Simulation summary

r2SCAN with HSE06's shift gives non-crystalline AlHfSiYOxNy (Al:Hf:Si:Y = 44:24:21:11, O:N = 56:44) (remark: a learned potential made the glass) a computed optical gap E_opt from Tauc extrapolation of 4.12 eV and a refractive index at 633 nm of 2.037.